Simulation summary

1. YRh3Si2 [P6/mmm], r2SCAN structure: r2SCAN+SOC + Boltzmann transport with a constant mean free path (remark: the same calculation in r2SCAN missed its lab check; so anisotropic that a polycrystal's value can lie far from the mean) weak-field ordinary Hall coefficient at 295 K with the magnetic field along the a axis 0.074 ×10⁻¹⁰ m³/C, low-field ordinary Hall coefficient R<sub>H</sub> at 295 K for B ∥ c -11.1 ×10⁻¹⁰ m³/C, orientationally averaged weak-field ordinary Hall coefficient at 295 K -3.66 ×10⁻¹⁰ m³/C
2. Ba<sub>3</sub>Li<sub>4</sub>Sn<sub>8</sub> [C2/m], structure optimized with r2SCAN, axes chosen so that a > c > b: LAK + Boltzmann transport with a constant mean free path (remark: the same calculation in r2SCAN missed its lab check; a component's sign depends on the scattering that is assumed; so anisotropic that a polycrystal's value can lie far from the mean) orientationally averaged weak-field ordinary Hall coefficient at 295 K -39.2 ×10⁻¹⁰ m³/C
3. B19 MoRh, after r2SCAN structural relaxation, unit cell with b < a < c: r2SCAN + Boltzmann transport with a constant relaxation time (remark: this method missed its lab check on Hall coefficients for a constant mean free path; the lattice has imaginary phonons at 295 K in one or more functionals) weak-field ordinary Hall coefficient at 295 K with the magnetic field along the a axis 1.79 ×10⁻¹⁰ m³/C, 295 K ordinary Hall coeff. (low field, B along b, − for electrons, + for holes) 2.47 ×10⁻¹⁰ m³/C, low-field ordinary Hall coefficient R<sub>H</sub> at 295 K for B ∥ c 0.918 ×10⁻¹⁰ m³/C, orientationally averaged weak-field ordinary Hall coefficient at 295 K 1.73 ×10⁻¹⁰ m³/C
4. La2C3 [I-43d], r2SCAN structure: r2SCAN+SOC + Boltzmann transport with a constant mean free path (remark: the same calculation in r2SCAN missed its lab check) ordinary Hall coefficient R<sub>0</sub> in the weak-field limit at 295 K (negative for electron-like carriers) -2.95 ×10⁻¹⁰ m³/C
5. CsCl-type AlPd, r²SCAN geometry: r2SCAN + Boltzmann transport with a constant mean free path (remark: this method missed its lab check) ordinary Hall coefficient R<sub>0</sub> in the weak-field limit at 295 K (negative for electron-like carriers) 0.660 ×10⁻¹⁰ m³/C
6. Ga [Cmce], a < c < b: r2SCAN + Boltzmann transport with electron-phonon scattering (remark: this method missed its lab check on Hall coefficients for a constant mean free path; so anisotropic that a polycrystal's value can lie far from the mean; may not be converged) weak-field ordinary Hall coefficient at 295 K with the magnetic field along the a axis -6.38 ×10⁻¹⁰ m³/C, 295 K ordinary Hall coeff. (low field, B along b, − for electrons, + for holes) -0.927 ×10⁻¹⁰ m³/C, low-field ordinary Hall coefficient R<sub>H</sub> at 295 K for B ∥ c -5.51 ×10⁻¹⁰ m³/C, orientationally averaged weak-field ordinary Hall coefficient at 295 K -4.27 ×10⁻¹⁰ m³/C, phonon-limited μ<sub>H</sub> at 295 K (from directional averages) 31 cm²/(V s)
7. In<sub>2</sub>Sr [P6<sub>3</sub>/mmc], r²SCAN geometry: r2SCAN+SOC + Boltzmann transport with a constant relaxation time (remark: the same calculation in r2SCAN missed its lab check on Hall coefficients for a constant mean free path; the mean Hall coefficient's sign depends on the scattering that is assumed; may not be converged; so anisotropic that a polycrystal's value can lie far from the mean) weak-field ordinary Hall coefficient at 295 K with the magnetic field along the a axis 45.5 ×10⁻¹⁰ m³/C, low-field ordinary Hall coefficient R<sub>H</sub> at 295 K for B ∥ c -30.8 ×10⁻¹⁰ m³/C, orientationally averaged weak-field ordinary Hall coefficient at 295 K 20.0 ×10⁻¹⁰ m³/C
8. Zr3In [Pm-3m], r2SCAN structure: PBEsol + Boltzmann transport with a constant mean free path (remark: the same calculation in r2SCAN missed its lab check) ordinary Hall coefficient R<sub>0</sub> in the weak-field limit at 295 K (negative for electron-like carriers) 2.90 ×10⁻¹⁰ m³/C
9. B<sub>2</sub>Rh<sub>5</sub>Sc<sub>3</sub> [P4/mbm], r²SCAN geometry: r2SCAN + Boltzmann transport with a constant relaxation time (remark: this method missed its lab check on Hall coefficients for a constant mean free path; so anisotropic that a polycrystal's value can lie far from the mean) weak-field ordinary Hall coefficient at 295 K with the magnetic field along the a axis 4.53 ×10⁻¹⁰ m³/C, low-field ordinary Hall coefficient R<sub>H</sub> at 295 K for B ∥ c 17.3 ×10⁻¹⁰ m³/C, orientationally averaged weak-field ordinary Hall coefficient at 295 K 8.78 ×10⁻¹⁰ m³/C
10. Nb3Se4 [P63/m], r2SCAN structure: PBEsol + Boltzmann transport with a constant mean free path (remark: the same calculation in r2SCAN missed its lab check; the mean Hall coefficient's sign depends on the scattering that is assumed; so anisotropic that a polycrystal's value can lie far from the mean) weak-field ordinary Hall coefficient at 295 K with the magnetic field along the a axis -4.30 ×10⁻¹⁰ m³/C, low-field ordinary Hall coefficient R<sub>H</sub> at 295 K for B ∥ c -46.1 ×10⁻¹⁰ m³/C, orientationally averaged weak-field ordinary Hall coefficient at 295 K -18.2 ×10⁻¹⁰ m³/C
11. Mo<sub>6</sub>S<sub>8</sub>Sn Chevrel phase, r²SCAN geometry: r2SCAN+SOC + Boltzmann transport with a constant relaxation time (remark: the same calculation in r2SCAN missed its lab check on Hall coefficients for a constant mean free path; the mean Hall coefficient's sign depends on the scattering that is assumed) weak-field ordinary Hall coefficient at 295 K with the magnetic field along the a axis -5.59 ×10⁻¹⁰ m³/C, low-field ordinary Hall coefficient R<sub>H</sub> at 295 K for B ∥ c -5.74 ×10⁻¹⁰ m³/C, orientationally averaged weak-field ordinary Hall coefficient at 295 K -5.64 ×10⁻¹⁰ m³/C
12. CGeV<sub>3</sub> [Cmcm], r²SCAN meta-GGA geometry, axes labelled b, c, a from longest to shortest: LAK + Boltzmann transport with a constant relaxation time (remark: the same calculation in r2SCAN missed its lab check on Hall coefficients for a constant mean free path; so anisotropic that a polycrystal's value can lie far from the mean) weak-field ordinary Hall coefficient at 295 K with the magnetic field along the a axis -1.73 ×10⁻¹⁰ m³/C, 295 K ordinary Hall coeff. (low field, B along b, − for electrons, + for holes) -0.566 ×10⁻¹⁰ m³/C, low-field ordinary Hall coefficient R<sub>H</sub> at 295 K for B ∥ c -8.10 ×10⁻¹⁰ m³/C, orientationally averaged weak-field ordinary Hall coefficient at 295 K -3.46 ×10⁻¹⁰ m³/C
13. Cu<sub>4</sub>RbS<sub>3</sub> [P4/mmm], r²SCAN geometry: r2SCAN + Boltzmann transport with a constant mean free path (remark: this method missed its lab check; so anisotropic that a polycrystal's value can lie far from the mean) weak-field ordinary Hall coefficient at 295 K with the magnetic field along the a axis 11.1 ×10⁻¹⁰ m³/C, low-field ordinary Hall coefficient R<sub>H</sub> at 295 K for B ∥ c 7.22 ×10⁻¹⁰ m³/C, orientationally averaged weak-field ordinary Hall coefficient at 295 K 9.77 ×10⁻¹⁰ m³/C
14. CuHf<sub>2</sub>Sb<sub>3</sub> [P-4m2], r²SCAN geometry: PBEsol + Boltzmann transport with a constant mean free path (remark: the same calculation in r2SCAN missed its lab check; a component's sign depends on the scattering that is assumed; so anisotropic that a polycrystal's value can lie far from the mean) weak-field ordinary Hall coefficient at 295 K with the magnetic field along the a axis -1.19 ×10⁻¹⁰ m³/C, low-field ordinary Hall coefficient R<sub>H</sub> at 295 K for B ∥ c 2.07 ×10⁻¹⁰ m³/C, orientationally averaged weak-field ordinary Hall coefficient at 295 K -0.104 ×10⁻¹⁰ m³/C
15. antiperovskite La3InN [Pm-3m], r2SCAN structure: LAK + Boltzmann transport with a constant relaxation time (remark: the same calculation in r2SCAN missed its lab check on Hall coefficients for a constant mean free path; without dispersion, so weakly bound layers or chains may lie too far apart) ordinary Hall coefficient R<sub>0</sub> in the weak-field limit at 295 K (negative for electron-like carriers) -5.27 ×10⁻¹⁰ m³/C
16. fluorite-type LuH2 [Fm-3m]: RPBE + Boltzmann transport with electron-phonon scattering (remark: the same calculation in r2SCAN missed its lab check on Hall coefficients for a constant mean free path) ordinary Hall coefficient R<sub>0</sub> in the weak-field limit at 295 K (negative for electron-like carriers) 0.110 ×10⁻¹⁰ m³/C, Hall mobility limited by electron-phonon scattering at T = 295 K 0.83 cm²/(V s)
17. Ga<sub>2</sub>MgSc<sub>2</sub> [P4/mbm], r²SCAN geometry: r2SCAN+SOC + Boltzmann transport with a constant relaxation time (remark: the same calculation in r2SCAN missed its lab check on Hall coefficients for a constant mean free path) weak-field ordinary Hall coefficient at 295 K with the magnetic field along the a axis 2.73 ×10⁻¹⁰ m³/C, low-field ordinary Hall coefficient R<sub>H</sub> at 295 K for B ∥ c -1.41 ×10⁻¹⁰ m³/C, orientationally averaged weak-field ordinary Hall coefficient at 295 K 1.35 ×10⁻¹⁰ m³/C
18. CuLaSb<sub>2</sub> [P4/nmm], r²SCAN geometry: HSE06 + Boltzmann transport with a constant relaxation time (remark: the same calculation in r2SCAN missed its lab check on Hall coefficients for a constant mean free path; without dispersion, so weakly bound layers or chains may lie too far apart; the mean Hall coefficient's sign depends on the scattering that is assumed; so anisotropic that a polycrystal's value can lie far from the mean) weak-field ordinary Hall coefficient at 295 K with the magnetic field along the a axis -4.84 ×10⁻¹⁰ m³/C, low-field ordinary Hall coefficient R<sub>H</sub> at 295 K for B ∥ c 1.27 ×10⁻¹⁰ m³/C, orientationally averaged weak-field ordinary Hall coefficient at 295 K -2.80 ×10⁻¹⁰ m³/C
19. Zr2Au2In [P4/mbm], r2SCAN structure: PBEsol + Boltzmann transport with a constant mean free path (remark: the same calculation in r2SCAN missed its lab check; a component's sign depends on the scattering that is assumed; so anisotropic that a polycrystal's value can lie far from the mean) weak-field ordinary Hall coefficient at 295 K with the magnetic field along the a axis 2.46 ×10⁻¹⁰ m³/C, low-field ordinary Hall coefficient R<sub>H</sub> at 295 K for B ∥ c -4.97 ×10⁻¹⁰ m³/C, orientationally averaged weak-field ordinary Hall coefficient at 295 K -0.022 ×10⁻¹⁰ m³/C
20. Ca3Tl5 [Cmcm], r2SCAN structure, axes b < a < c: HSE06 + Boltzmann transport with a constant mean free path (remark: the same calculation in r2SCAN missed its lab check; a component's sign depends on the scattering that is assumed) weak-field ordinary Hall coefficient at 295 K with the magnetic field along the a axis -6.28 ×10⁻¹⁰ m³/C, 295 K ordinary Hall coeff. (low field, B along b, − for electrons, + for holes) 1.65 ×10⁻¹⁰ m³/C, low-field ordinary Hall coefficient R<sub>H</sub> at 295 K for B ∥ c 0.431 ×10⁻¹⁰ m³/C, orientationally averaged weak-field ordinary Hall coefficient at 295 K -1.40 ×10⁻¹⁰ m³/C
21. half-Heusler AuPbY, r²SCAN geometry: PBEsol + Boltzmann transport with a constant mean free path (remark: the same calculation in r2SCAN missed its lab check; its Fermi surface is small, so slight doping could change this greatly; it has a gap, or nearly one, in some functional, so may be no metal; the mean Hall coefficient's sign depends on the scattering that is assumed) ordinary Hall coefficient R<sub>0</sub> in the weak-field limit at 295 K (negative for electron-like carriers) -79.0 ×10⁻¹⁰ m³/C
22. Al<sub>2</sub>Mg [I4<sub>1</sub>/amd], r²SCAN geometry: LAK + Boltzmann transport with a constant mean free path (remark: the same calculation in r2SCAN missed its lab check) weak-field ordinary Hall coefficient at 295 K with the magnetic field along the a axis 0.100 ×10⁻¹⁰ m³/C, low-field ordinary Hall coefficient R<sub>H</sub> at 295 K for B ∥ c -0.593 ×10⁻¹⁰ m³/C, orientationally averaged weak-field ordinary Hall coefficient at 295 K -0.131 ×10⁻¹⁰ m³/C
23. rock-salt NTi [Fm-3m], r²SCAN geometry: LAK + Boltzmann transport with a constant relaxation time (remark: the same calculation in r2SCAN missed its lab check on Hall coefficients for a constant mean free path) ordinary Hall coefficient R<sub>0</sub> in the weak-field limit at 295 K (negative for electron-like carriers) -0.943 ×10⁻¹⁰ m³/C
24. Nb<sub>5</sub>Ni<sub>4</sub>P<sub>4</sub> [I4/m], r²SCAN geometry: r2SCAN + Boltzmann transport with a constant mean free path (remark: this method missed its lab check; a component's sign depends on the scattering that is assumed) weak-field ordinary Hall coefficient at 295 K with the magnetic field along the a axis 1.26 ×10⁻¹⁰ m³/C, low-field ordinary Hall coefficient R<sub>H</sub> at 295 K for B ∥ c 2.81 ×10⁻¹⁰ m³/C, orientationally averaged weak-field ordinary Hall coefficient at 295 K 1.77 ×10⁻¹⁰ m³/C